First-principles data

TiCoAl in P63/mmc was studied in HISS (remark: doubtful: the average over energy may be far from the value at the Fermi level itself, and can even change the other way), where its density of states within about 0.4 eV of the Fermi level equals 0.170 states/eV per atom. Within r2SCAN, La8Sn5Te in I-4, no. 82 is found to have a density of states within about 0.4 eV of the Fermi level of 0.755 states/eV per atom.